Task: estimate the DFT (PBEsol) result for a substitutional tellurium impurity at the selenium site (site 2 of 2) in Cd3S2Se [#156] (1 in 6).
Answer: lattice constant a 4.203 Å, lattice constant c 20.57 Å, mean distance from the doped site to its 4 nearest neighbours 2.762 Å and change in volume per atom 1.173 %

Task: estimate the DFT (r2SCAN) result for a substitutional titanium impurity at the niobium site in Nb2CN [#166] (25% Ti).
Answer: lattice constant a 3.117 Å, lattice constant c 15.34 Å, mean distance from the doped site to its 6 nearest neighbours 2.178 Å and change in volume per atom -2.864 %

Task: estimate the r2SCAN+D3(BJ) result for In4Ga2TeSe5 [#8].
Answer: lattice constant a 16.98 Å, lattice constant b 3.980 Å, lattice constant c 12.49 Å, density 5.380 g/cm³, mean distance to the nearest neighbour 2.583 Å and β of the conventional cell 124.9 °

Task: estimate the DFT (PBEsol) result for Ga substituting for Si (next to 4 Ge) in GeSi2C2Sn [P3m1] (8.33% Ga).
Answer: lattice constant a 3.471 Å, lattice constant c 17.79 Å, mean distance from the doped site to its 4 nearest neighbours 2.342 Å and change in volume per atom -0.187 %

Task: estimate the DFT (PBEsol) result for molybdenum monocarbide (MoC) [#194].
Answer: lattice constant a 2.887 Å and lattice constant c 5.675 Å

Q: What does DFT (r2SCAN) give for zirconium nitride (ZrN) [#194]?
A: The lattice constant a is 3.187 Å and the lattice constant c is 5.489 Å.

Q: What does DFT (PBEsol) give for a substitutional gold impurity at the copper site (site 1 of 3) in AgCu5Sn2 [#38] (20% Au)?
A: The lattice constant a is 4.348 Å, the lattice constant b is 5.771 Å, the lattice constant c is 9.911 Å, the mean distance from the doped site to its 12 nearest neighbours is 2.819 Å and the change in volume per atom is 6.229 %.

Task: estimate the DFT (PBE) result for Cd2AlNbS6 [#146].
Answer: lattice constant a 6.395 Å and lattice constant c 18.40 Å

Q: What does PBE+D3(BJ) give for NbMoS4 [#187]?
A: The lattice constant a is 3.224 Å and the lattice constant c is 11.94 Å.

Q: What does DFT (r2SCAN) give for rocksalt scandium arsenide?
A: The lattice constant a is 5.482 Å.
Measurements on ScAs (Fm-3m) find a = 5.49 Å (rock-salt).

Q: What does DFT (PBE) give for GaAl2N3 [#36]?
A: The lattice constant a is 3.157 Å, the lattice constant b is 16.41 Å and the lattice constant c is 5.098 Å.

Q: What does DFT (PBEsol) give for Zn4SSeTe2 [P3m1]?
A: The lattice constant a is 4.082 Å, the lattice constant c is 13.40 Å, the density is 5.391 g/cm³, the mean distance to the nearest neighbour is 2.462 Å and the shortest distance between two atoms is 2.318 Å.

Q: What does DFT (PBEsol) give for B2 NiMn [#221]?
A: The lattice constant a is 2.870 Å.
When it is measured, a = 2.97 Å (β, cubic, powder, precipitate isolated from aged Fe-Ni-Mn martensite, X-ray diffraction).

Q: What does DFT (PBEsol) give for Hg2SSe [P3m1]?
A: The lattice constant a is 4.247 Å, the lattice constant c is 6.954 Å, the density is 7.829 g/cm³, the mean distance to the nearest neighbour is 2.576 Å and the shortest distance between two atoms is 2.548 Å.

Task: estimate the PBE+D3(BJ) result for NbWS2Se2 [P3m1].
Answer: lattice constant a 3.286 Å and lattice constant c 12.35 Å

Q: What does DFT (PBEsol) give for ordered AlSb0.75P0.25 [#111] (under -1% of biaxial strain in the (001) plane)?
A: The lattice constant a is 5.929 Å and the lattice constant c is 6.048 Å.

Q: What does DFT (PBEsol) give for a substitutional silicon impurity at the aluminum site in alpha-lithium aluminate (under -0.75% of biaxial strain in the (0001) plane ({111} on the underlying cubic axes), 1 in 7)?
A: The lattice constant a is 2.782 Å, the lattice constant c is 14.34 Å, the mean distance from the doped site to its 6 nearest neighbours is 1.947 Å and the change in volume per atom is 0.912 %.

Q: What does DFT (PBEsol) give for CdInAlO4 [R3m]?
A: The lattice constant a is 3.321 Å, the lattice constant c is 27.00 Å, the density is 6.149 g/cm³, the mean distance to the nearest neighbour is 1.997 Å and the shortest distance between two atoms is 1.844 Å.

Q: What does PBE+D3(BJ) give for ordered InSe0.75S0.25 [#12]?
A: The lattice constant a is 33.98 Å, the lattice constant b is 3.995 Å, the lattice constant c is 6.917 Å and the β of the conventional cell is 101.4 °.

Q: What does DFT (PBEsol) give for CrFeAs [#129] (remark: doubtful)?
A: The lattice constant a is 3.568 Å, the lattice constant c is 5.853 Å, the density is 8.144 g/cm³, the mean distance to the nearest neighbour is 2.377 Å and the shortest distance between two atoms is 2.368 Å.

Q: What does DFT (r2SCAN) give for In2GaP3 [#44]?
A: The lattice constant a is 4.058 Å, the lattice constant b is 12.19 Å and the lattice constant c is 5.767 Å.

Task: estimate the DFT (PBEsol) result for a substitutional germanium impurity at the phosphorus site (site 1 of 3) in In6P5As [#21] (10% Ge).
Answer: lattice constant a 5.890 Å, lattice constant b 17.91 Å, lattice constant c 5.902 Å, mean distance from the doped site to its 4 nearest neighbours 2.588 Å and change in volume per atom 0.900 %

Task: estimate the PBE+D3(BJ) result for Cd2SbAuTe5 [#156].
Answer: lattice constant a 4.215 Å and lattice constant c 16.07 Å

Q: What does DFT (PBEsol) give for Fe substituting for Zn (site 3 of 3) in MgZnO2 [P3m1] (1 in 9)?
A: The lattice constant a is 3.232 Å, the lattice constant c is 15.79 Å, the mean distance from the doped site to its 4 nearest neighbours is 1.961 Å and the change in volume per atom is 0.250 %.

Q: What does DFT (PBEsol) give for a substitutional aluminum impurity at the cadmium site in ordered Cd0.5Mg0.5S [#156] (1 in 9)?
A: The lattice constant a is 4.077 Å, the lattice constant c is 6.556 Å, the mean distance from the doped site to its 4 nearest neighbours is 2.289 Å and the change in volume per atom is -0.287 %.

Q: What does DFT (PBE) give for a substitutional chlorine impurity at the oxygen site in cupric oxide (CuO) [#131] (under +1% of biaxial strain in the (001) plane, 12.5% Cl)?
A: The lattice constant a is 2.988 Å, the lattice constant c is 5.414 Å, the mean distance from the doped site to its 4 nearest neighbours is 2.163 Å and the change in volume per atom is 5.333 %.

Q: What does DFT (PBEsol) give for a substitutional tin impurity at the aluminum site (site 2 of 2) in Na2AgAl3O6 [#12] (1 in 12)?
A: The lattice constant a is 11.27 Å, the lattice constant b is 8.739 Å, the lattice constant c is 5.056 Å, the mean distance from the doped site to its 6 nearest neighbours is 2.081 Å and the change in volume per atom is 3.797 %.

Q: What does PBE+D3(BJ) give for a substitutional iron impurity at the silicon site in silicon diselenide (SiSe2) [#15] (1 in 12)?
A: The lattice constant a is 11.13 Å, the lattice constant b is 5.779 Å, the lattice constant c is 5.829 Å, the mean distance from the doped site to its 4 nearest neighbours is 2.337 Å and the change in volume per atom is -1.519 %.

Task: estimate the DFT (PBE) result for Na2Zn [#140].
Answer: lattice constant a 7.744 Å, lattice constant c 5.485 Å, density 2.249 g/cm³, mean distance to the nearest neighbour 3.050 Å and shortest distance between two atoms 2.742 Å

Task: estimate the DFT (r2SCAN) result for a substitutional nitrogen impurity at the oxygen site in CrReO4 [#215] (3.12% N).
Answer: lattice constant a 4.368 Å, mean distance from the doped site to its 2 nearest neighbours 1.828 Å and change in volume per atom -0.551 %

Q: What does DFT (PBE) give for BiRuO3 [#161]?
A: The lattice constant a is 5.796 Å, the lattice constant c is 12.73 Å, the density is 9.631 g/cm³, the mean distance to the nearest neighbour is 2.129 Å and the mean distance from Ru to its 6 nearest neighbours is 2.073 Å.

Q: What does DFT (r2SCAN) give for a substitutional lithium impurity at the copper site in L12-ordered Au3Cu (1 in 8)?
A: The lattice constant a is 4.016 Å, the mean distance from the doped site to its 12 nearest neighbours is 2.843 Å and the change in volume per atom is 0.113 %.